La2RhPd (space group Amm2) | r2SCAN meta-GGA | average interband ε₂ between 800 and 2500 nm 22
Mg₃CaGe₂ (space group C2/m, no. 12) | r2SCAN meta-GGA | average interband ε₂ between 800 and 2500 nm 18
Cu₃MgSr₂As₄ (space group P4̄m2, no. 115) | r2SCAN meta-GGA | average interband ε₂ between 800 and 2500 nm 4.8
AlB2-type ZrB2 (space group P6/mmm) | r2SCAN meta-GGA | average interband ε₂ between 800 and 2500 nm 26
Zn₂Rh₄ZrGe (space group P4/mmm, no. 123) | r2SCAN meta-GGA | average interband ε₂ between 800 and 2500 nm 30
FeCo₂Si (space group P4/mmm, no. 123) | r2SCAN meta-GGA | average interband ε₂ between 800 and 2500 nm 12
Ni₂TmP₂ (space group I4/mmm, no. 139) | r2SCAN meta-GGA | average interband ε₂ between 800 and 2500 nm 26
Zn₂SrGe₂ (space group P4/nmm, no. 129) | r2SCAN meta-GGA | average interband ε₂ between 800 and 2500 nm 13
RuMgAs (space group Pnma, no. 62) | r2SCAN meta-GGA | average interband ε₂ between 800 and 2500 nm 19
PdNi₂Se₄ (space group Fd3̄m, no. 227) | r2SCAN meta-GGA | average interband ε₂ between 800 and 2500 nm 38
PtTi₃N (space group R3̄c, no. 167) | r2SCAN meta-GGA | average interband ε₂ between 800 and 2500 nm 38
Ni₃La₄O₁₀ (space group Cmce, no. 64) | r²SCAN+U | average interband ε₂ between 800 and 2500 nm 4.7
CuPtCo (space group P4/nmm, no. 129) | r2SCAN meta-GGA | average interband ε₂ between 800 and 2500 nm 44
Ag₆Pt (space group R3̄m, no. 166) | r2SCAN meta-GGA | average interband ε₂ between 800 and 2500 nm 25
Y5In3 (space group P63/mcm) | r2SCAN meta-GGA | average interband ε₂ between 800 and 2500 nm 28
Ga₄PdRh₃ (space group Pmmm, no. 47) | r2SCAN meta-GGA | average interband ε₂ between 800 and 2500 nm 27